| Compound | Symmetry | Case | Theory | Remark | Result | experiment |
|---|---|---|---|---|---|---|
| Rb4HCl3 | Cmmm | - | hybrid DFT (HSE06) | - | theoretical bandgap energy 4.70 eV | - |
| PdAu₂InSb | P3m1 | - | DFT (LDA) | - | mean density of states in a window of roughly ±0.2 eV centred on EF 0.356 states/eV per atom | - |
| AgCoSeS | Cm | - | hybrid DFT (HSE06) | - | theoretical bandgap energy 0.90 eV | - |
| Z-phase TaCrN | P4/nmm | - | DFT (LDA) | - | ΔHf -1.04 eV/atom | - |
| ScGaN₂ | P4/nmm | - | MACE-MPA-0+D3(BJ) (machine-learned potential) | - | ΔHf -1.12 eV/atom | - |
| MgRh₅ | P6̄2m | - | hybrid DFT (HSE06) | - | elastic tensor component C33 409.3 GPa; elastic tensor component C44 82.17 GPa; polycrystalline Poisson's ratio ν (Hill average) 0.294; longitudinal sound velocity vl (polycrystalline) 5.787 km/s; speed of sound (shear waves, polycrystal) 3.128 km/s; Debye characteristic temperature from elastic data 432.8 K | - |
| L12 Ag₃Mg | - | - | rev-vdW-DF2 | - | mean density of states in a window of roughly ±0.2 eV centred on EF 0.291 states/eV per atom | - |
| Ge₂Si₃C₂ | R3m | at a pressure of 2 GPa | DFT (r2SCAN) | - | volume change -1.705 % | - |
| Al₄P₃Sb | R3m | +1.2% [0001] uniaxial strain | DFT (PBEsol) | - | mean density of states in a window of roughly ±0.2 eV centred on EF 0.062 states/eV per atom; E_strained − E_unstrained 1.272 meV/atom; uniaxial stress (+ tensile, − compressive) 1.527 GPa | - |
| ilmenite NaNbO₃ | - | (0001) in-plane biaxial strain of +1% | DFT (PBEsol) | - | static k value 14.9 | unstrained NaNbO3 (perovskite, Pbcm): static permittivity = 350 |
| Mg₃Zn₃S₂Te₄ | P3m1 | - | hybrid DFT (HSE06) | - | theoretical bandgap energy 1.48 eV | - |
| Al3AsSb2 | Imm2 | - | DFT (PBEsol) | doubtful | static k value 13.0 | - |
| Y₆AlGaN₂ | Fm3̄m | - | DFT (PBEsol) | - | ΔHf -1.05 eV/atom | - |
| La2LuAlO6 | P21/c | on the lattice of La2LuScO6 | DFT (PBEsol) | - | theoretical bandgap energy 4.18 eV | - |
| HgZn₃Se₃Te | P3m1 | - | PET-OMat-S (machine-learned potential) | - | V/N 26.7 Å³/atom | - |
| Cu₂ScGaSe₄ | I4̄2m | - | DFT (PBEsol) | - | CBM effective mass 0.74 m_e | - |
| NbTa3CN3 | P3m1 | - | DFT (PBEsol) | - | elastic tensor component C33 835.3 GPa; elastic tensor component C44 205.0 GPa; polycrystalline Poisson's ratio ν (Hill average) 0.229; longitudinal sound velocity vl (polycrystalline) 6.938 km/s; speed of sound (shear waves, polycrystal) 4.113 km/s; Debye characteristic temperature from elastic data 613.9 K | - |
| KAuH₂ | Immm | - | MS1 | - | V/N 19.1 Å³/atom | - |
| Ba₂SrO₃ | Cmcm | - | mBEEF | - | ΔHf -2.81 eV/atom | - |
| NaRhF₆ | R3̄ | - | DFT (PBEsol) | doubtful: two programs disagree under PBEsol | V/N 15.3 Å³/atom | - |
| Mg₃SSe₂ | Immm | - | DFT (PBEsol) | without LO-TO splitting | top zone-centre optical mode 261 cm^-1 | - |
| Re3Si4 | I4/mmm | at 16 GPa | SG4 | - | mean density of states in a window of roughly ±0.2 eV centred on EF 0.363 states/eV per atom | - |
| AlBN2 | Pm | +0.75% biaxial strain in the (100) plane | r²SCAN+rVV10 | - | a-axis lattice constant 3.123 Å; unit cell dimension b 2.803 Å; c-axis lattice parameter 4.457 Å; crystallographic density Dx 2.871 g cm⁻³; average nearest-neighbour interatomic distance 1.531 Å; d_min(N–first shell) 1.368 Å | - |
| Zn₂OS | I4̄2d | - | DFT (PBEsol) | - | V/N 15.0 Å³/atom | - |